{"formula": "OH/H-terminated Ge(100)-(2×1) (one of each per dimer, all OH on the same side of the dimer row)", "case": "W atom (in F5W; bonded to 5 F, and to O of the surface) of the adsorbed product of the step O-H* + WF6 → O-WF5* + HF, surface coverage 0.78 nm⁻²", "xc": "r²SCAN ΔSCF on r²SCAN+rVV10 geometries", "remark": "not checked against measurements; the product may have lower forms; less sure, as electrons probably drifted into a level that the hole pulls down; less sure for a transition metal in a compound", "W 4f7/2 CLS relative to W coordinated to 6 F in an isolated WF6 molecule [eV]": -5.19, "final-state relaxation contribution to the W 4f7/2 chemical shift from tungsten bonded to 6 fluorine atoms in the free WF6 molecule [eV]": -3.52}
{"formula": "pristine tantalum (110) substrate", "case": "W atom (in Cl3W; bonded to 3 Cl, and to 4 Ta of the surface) of the adsorbed product of the step WCl4* → WCl3* + Cl* (earlier: WCl5 dissociates at its bond to Cl), surface coverage 0.81 nm⁻²", "xc": "r²SCAN ΔSCF on r²SCAN+rVV10 geometries", "remark": "not checked against measurements; the product may have lower forms; less sure for a transition metal in a compound", "shift in W 4f7/2 core ionisation energy (binding energy plus adsorbate-free surface work function) relative to tungsten attached to 6 F in WF6 gas [eV]": -10.19, "initial-state W 4f7/2 binding energy shift (vs. W bound to 6 F in gaseous WF6, work function of the adsorbate-free surface added) [eV]": -5.83, "final-state (FS) term of the W 4f7/2 CLS (ref. W bound to 6 F in WF6 gas, adsorbate-free surface WF added) [eV]": -4.36}